DFT results

When Hf(NH)F adsorbed on Hf/N-terminated HfN(100) is calculated with rev-vdW-DF2, the shortest Hf-N distance (adsorbate Hf, surface N) is 2.05 Å, the d_min(Hf_ads-Hf_surf) is 3.06 Å, the shortest F-Hf distance (adsorbate F, surface Hf) is 2.22 Å, the shortest N-Hf distance (adsorbate N, surface Hf) is 2.16 Å, the intramolecular Hf–F bond length of the adsorbed species is 2.12 Å and the intramolecular Hf–N bond length of the adsorbed species is 1.98 Å.